First-principles data

We ran GGA-PBEsol on Pca2₁ Hf0.5Zr0.5O2 with 6.25% Gd on cation sites, compensated by vacancies on 1.56% of O sites (unstressed, one Hf15Zr15Gd2O63 SQS, uniform polarization inversion, SA-type oxygen displacement across the cation planes, Pbcm structure on the path) (remark: not checked against measurements) and found that its energy barrier for polarization reversal is 144.6 meV per formula unit, its energy difference between the reversed and initial states at fixed dopant positions is 3.7 meV per formula unit and its ½ΔP on switching, c-axis component is 66.1 μC/cm².

When a free-standing 1.34 nm diameter [110] nanowire of NiSi2 (space group Fm-3m) (41 atoms per repeat, as Ni14Si27) is calculated with RPBE on rescaled r2SCAN geometries (remark: this method missed its lab check on elements' work functions), the electron work function is 4.53 eV.